DFT-HSE06 run on AlN, Tc_Al center, charge +2, spin 1, about C3v symmetry, nucleus: Al with 4 N at 1.86 to 1.96 Å, 3.18 Å from the atom with the most spin, mean of 6 alike finished: quadrupole coupling constant C_Q(²⁷Al) = 8.10 MHz, electric field gradient asymmetry parameter = 0.41, atomic spin population (Voronoi partitioning) = 0.009 electrons, integrated s spin density inside the atomic PAW sphere = 0.002 electrons, p-orbital spin population in the atom's PAW sphere = 0.005 electrons, d-orbital spin population in the atom's PAW sphere = 0.001 electrons